Crystal & System & Method & Remark & Conduction band minimum below the vacuum level [eV] \\
\hline
ordered InCl0.5Br0.5 & nanosheet, +3% biaxial strain in its plane & DFT-PBE & doubtful & 2.74 \\
ScAsSe2Te & nanosheet, on the lattice of ScSbSe2Te & revPBE & doubtful & 4.59 \\